Simulation summary

CsCuF3 [I4/mcm], neutral Cu vacancy, 30-atom cell; DFT (LDA); electronic DOS in a window of about ±0.4 eV centered on the Fermi energy: 0.285 states/eV per atom
CoNiCu3Al5 [P4mm]; PBEsol+SOC; electronic DOS in a window of about ±0.2 eV centered on the Fermi energy: 0.274 states/eV per atom; maximum site-projected spin moment: 0.506 Bohr magnetons; max. abs. orbital moment on a single atom: 0.016 Bohr magnetons
YMn2Ga4 [I4/mmm, #139], (101)-oriented surface, slab thickness = 4.0 Å; DFT-r2SCAN; electronic DOS in a window of about ±0.2 eV centered on the Fermi energy: 0.523 states/eV per atom; spin polarization near the Fermi level: 16.54 %; maximum site-projected spin moment: 4.238 Bohr magnetons
GaBNP, two-dimensional crystal; r²SCAN+D3(BJ); valence band maximum below the vacuum level: 5.53 eV
TiSiSb [P4/nmm, #129], (100)-oriented surface, slab thickness = 10.8 Å; WC; calculated VBM–CBM gap: 0.00 eV
SrCaNF [R3m, #160]; r²SCAN+SOC (remark: doubtful); harmonic mean of the directional hole effective masses: 3.085 mₑ
Nb5GaSb2 [C2/c], neutral Sb vacancy, 32-atom cell, from the pure elements; DFT-PBEsol; ΔE_f: 3.67 eV
Sr2CN2F2 [P-3m1, #164], S replacing F, substitution level 1/8; DFT (LDA); total spin magnetic moment of the cell: 0.999 Bohr magnetons; maximum site-projected spin moment: 0.449 Bohr magnetons
Nb2Ti3C5 [C2/m, #12]; HISS; calculated VBM–CBM gap: 0.00 eV
Sr2Ga3 [Cmcm, #63], (001)-oriented surface, slab thickness = 10.8 Å; DFT-HSE06; electronic DOS in a window of about ±0.2 eV centered on the Fermi energy: 0.414 states/eV per atom
LaRhNiP2 [P4/nmm], (100) surface, 6.1 Å film; DFT-HSE06 (remark: doubtful: it includes the strain energy of another functional's geometry); specific surface energy: 1.14 J/m^2
A15 Mo3Si [Pm-3n], Pb substituting for Si, 1 in 8; DFT-PBEsol; electronic DOS in a window of about ±0.4 eV centered on the Fermi energy: 0.499 states/eV per atom
InAlBSb3 [Imm2]; PET-MAD-S 1.6 (machine-learned potential); lowest ω_opt(Γ) (< 0 if imaginary): 48.09 cm-1
UFe2Si2 [I4/mmm, #139], (100)-oriented surface, slab thickness = 3.9 Å; DFT-PBEsol; electronic DOS in a window of about ±0.2 eV centered on the Fermi energy: 0.715 states/eV per atom; maximum site-projected spin moment: 0.000 Bohr magnetons
MgRuO4, (001) film, about 8 Å thick ({101} on the underlying tetragonal axes); DFT (LDA); electronic DOS in a window of about ±0.2 eV centered on the Fermi energy: 0.854 states/eV per atom
Ga3Al2As2Sb3 [I-4m2, #119]; DFT-PBEsol; Debye temperature Θ_D from the average sound velocity: 290.8 K